| crystal | space group | functional | number of 5d electrons per hafnium atom in filled states | occupied Hf 5d band center relative to the Fermi level [eV] | number of 3d electrons per manganese atom in filled states | occupied Mn 3d band center relative to the Fermi level [eV] | number of 3p electrons per aluminum atom in filled states | occupied Al 3p band center relative to the Fermi level [eV] |
|---|---|---|---|---|---|---|---|---|
| orthorhombic Al6Mn6Hf | Imm2 | DFT-r2SCAN | 3.2 | -2.33 | 5.8 | -2.74 | 2.4 | -3.48 |